crystal	symmetry	functional	mean atoms-in-molecules (AIM) charge on Zr [e]	mean atoms-in-molecules (AIM) charge on Mn [e]	mean atoms-in-molecules (AIM) charge on Ni [e]
NiMn₃Zr₂	R3̄m, rhombohedral	r2SCAN	1.16	-0.40	-1.14